DFT results

Ag2CuNiIn4 (space group P-6m2, hexagonal), (2,2) superlattice / HSE12 / volume per atom: 18.9 Å³/atom
Sc2Se3, 2D sheet / WC / E_vac − E_CBM: 4.90 eV
Mo (space group Im-3m) / HSE06 / average DOS within approximately ±0.4 eV of the Fermi level: 0.472 states/eV per atom / VRH shear modulus G: 143.9 GPa / Hill-averaged Young's modulus: 370.1 GPa / elastic constant C11: 539.7 GPa / elastic constant C12: 162.1 GPa / elastic constant C44: 119.9 GPa [measured: shear modulus = 122.9 GPa, Young's modulus = 324 GPa (bcc, 298 K), C11 = 463.7 GPa (single crystal, 273 K), C12 = 176 GPa (single crystal, 293 K, ultrasonic), C44 = 109.2 GPa (bcc, 298 K)]
CuAgSc2S4 (space group I-4, tetragonal), (1,1) superlattice / HSE06 / theoretical band gap E_g: 2.51 eV
HfZrCu2Ga2 (space group P-6m2), 2 + 2 superlattice / LDA / volume per atom: 15.5 Å³/atom
CePt4 (space group I4/mmm, tetragonal) / optPBE-vdW / optical reflectivity at a wavelength of 589 nm: 61.76 % / refractive index at 589 nm: 3.492 / 589 nm extinction coefficient: 4.043 / refractive index at 193 nm: 1.281 / 193 nm extinction coefficient: 1.856
CeSnO4 (space group R-3m, rhombohedral), (1,1) superlattice / PBEsol / VRH shear modulus G: 63.62 GPa / Hill-averaged Young's modulus: 172.0 GPa / ν_VRH: 0.352 / polycrystalline longitudinal sound velocity: 6.147 km/s / speed of sound (shear waves, polycrystal): 2.939 km/s / θ_D^el: 428.3 K
Ta2NbW3 (space group R-3m, rhombohedral) / PBEsol+DMFT / theoretical band gap E_g: 0.00 eV
Ba3SrCa4Sn2Si2 (space group Pm, monoclinic), (1,1) superlattice / r2SCAN / electron effective mass: 0.26 mₑ
Co4Ag2AlSn (space group P4/mmm, tetragonal), (2,2) superlattice / LDA / volume per atom: 12.8 Å³/atom
rock salt InSb (space group Fm-3m, cubic) / r2SCAN / average DOS within approximately ±0.4 eV of the Fermi level: 0.572 states/eV per atom
TaPt3 (space group P-6m2, hexagonal) / AM05 / average DOS within approximately ±0.4 eV of the Fermi level: 0.696 states/eV per atom
CaCoSn (space group P4/nmm, tetragonal) / LDA / average DOS within approximately ±0.4 eV of the Fermi level: 0.852 states/eV per atom / DOS spin polarization near E_F: 3.57 % / largest local magnetic moment (spin contribution): 0.453 μB
CaMnO2 (space group Pmmn, orthorhombic), (2,2) superlattice / SevenNet-0 (machine-learned potential) / volume per atom: 12.7 Å³/atom
Ti2Co3Ir3 (space group R-3m, rhombohedral), (2,2) superlattice / PBEsol / average DOS within approximately ±0.4 eV of the Fermi level: 1.085 states/eV per atom / DOS spin polarization near E_F: -20.34 % / largest local magnetic moment (spin contribution): 0.631 μB
BaSrZr2As4 (space group P-3m1, trigonal), (2,2) superlattice / r2SCAN (remark: doubtful: differences from other cells or methods may come from unequal k-meshes, smearings or other settings) / average DOS within approximately ±0.4 eV of the Fermi level: 0.164 states/eV per atom
HfMn2P2 (space group I4/mmm) / PBEsol / E_f: -0.92 eV/atom
AgCuCdSnSe4 (space group I-4, tetragonal) / LDA / volume per atom: 24.6 Å³/atom
Zr4Co3Ga (space group P4/mmm, tetragonal) / PBEsol / average DOS within approximately ±0.4 eV of the Fermi level: 0.964 states/eV per atom / DOS spin polarization near E_F: -3.37 % / largest local magnetic moment (spin contribution): 0.644 μB / spin-orbit-induced magnetic anisotropy energy (positive for an easy axis): 0.007 meV/atom / MCA energy density (+ easy axis, − easy plane): 0.073 MJ/m³ / atomic orbital magnetic moment (most magnetic element): 0.028 μB
Cu3Ni3Sn2 (space group P-3m1, trigonal), (2,2) superlattice / PET-OMat-S (machine-learned potential) / VRH shear modulus G: 46.60 GPa / Hill-averaged Young's modulus: 125.2 GPa / ν_VRH: 0.344 / polycrystalline longitudinal sound velocity: 4.606 km/s / speed of sound (shear waves, polycrystal): 2.249 km/s / θ_D^el: 315.0 K
Gd2VAsO8 (space group I-4m2, tetragonal), (1,1) superlattice / HISS / theoretical band gap E_g: 5.78 eV
Ti2HfTaC2N2 (space group Cm, monoclinic), (1,1) superlattice / PBEsol / volume per atom: 10.5 Å³/atom
Ir4CoPtNi2 (space group P-4m2), 2 + 2 superlattice / PBEsol / E_f: 0.01 eV/atom
Mg4RhNiAuAg (space group P3m1, trigonal), (3,3) superlattice / PBEsol / E_f: -0.33 eV/atom
Zr2CoNiGe2 (space group Pmc21, orthorhombic), (1,1) superlattice / r²SCAN+rVV10 / average DOS within approximately ±0.4 eV of the Fermi level: 0.627 states/eV per atom
TiNbIr2SiGe (space group P-6m2, hexagonal), (2,2) superlattice / r²SCAN+SOC (remark: doubtful: the cell's symmetry or starting geometry may have kept it from a lower structure) / E_f: -0.76 eV/atom
YZnAsO (space group P4/nmm) / r²SCAN+rVV10 / E_f: -2.09 eV/atom
NbPd4 (space group I4/m) / PBEsol / average DOS within approximately ±0.4 eV of the Fermi level: 0.789 states/eV per atom
ordered Al0.5Ga0.5Te (space group P4/mmm, tetragonal), (3,3) superlattice / SevenNet-0 (machine-learned potential) / E_f: -0.21 eV/atom
AlYAg2 (space group Fm-3m, cubic) / PET-OMat-S (machine-learned potential) / volume per atom: 20.0 Å³/atom
LiPdCu6 (space group P4/mmm, tetragonal), (1,1) superlattice / r2SCAN / volume per atom: 12.0 Å³/atom
GeP, 2D sheet, bilayer, parallel stacking, P above subsurface P / HSE06+D3 / length of lattice vector a: 3.617 angstrom / mean distance to the closest neighbouring atom: 2.333 angstrom / vertical height h between the lowest and highest atoms: 12.49 angstrom / distance between the centres of the two layers: 7.959 angstrom